Computed values

Ru(PF3) adsorbed on Ru(0001) was studied in optB88-vdW//rev-vdW-DF2 (remark: the same calculation in rev-vdW-DF2 missed its lab check; a bond is so stretched that an adsorbate may be little more than its pieces; a ligand is bound by another atom than usual), where its formation energy (against Ru(s), HF(g), PH3(g) and H2(g)) equals -2.04 eV. Within r²SCAN+rVV10, one Kr atom in organosilicate glass (SiCOH) with one methyl group to three Si (modelled as Si30C10O55H30) (at one cell's bottleneck, centred 1.07 Å from the nearest atom of the undisturbed glass, closest contact Kr to H 2.66 Å, at the transition state) (remark: the glass is a bond-switching model) is found to have a Bader charge of Kr of 0.01 e, a largest displacement of an atom of the glass of 1.90 Å and a strain energy of the glass of 0.60 eV. Within ωB97M-V//ωB97X-D3(BJ), O-atom loss on electron ionization of gaseous ReOF₄ (products: ReF₄⁺ + O + 2 e⁻) (remark: not checked against measurements) is found to have a thermochemical threshold energy at 0 K of 15.86 eV. a pair of hydrogen atoms in a single oxygen vacancy in a-InGaZnO₄ at a low density of 5.53 g/cm³ was studied in DD-PBE0 (remark: a learned potential made the glass; not checked against measurements), where its standard deviation over sites of the transition level (+2/0) equals 0.16 eV and its standard deviation over sites of the transition level (+2/0, after any downhill hop at each charge) equals 0.16 eV.